Computed values

| Formula | Symmetry | System | Theory | Remark | ⁶¹Ni quadrupole coupling constant [MHz] |
|---|---|---|---|---|---|
| alpha-Al2O3 | R-3c | Ni on Al's site, charge 0, spin 1/2, about C1 symmetry, nucleus: Ni with 6 O at 1.87 to 2.01 Å, part of the defect and with the most spin | DD-PBE0 on HSE06 geometries | not checked against measurements | 60.3 |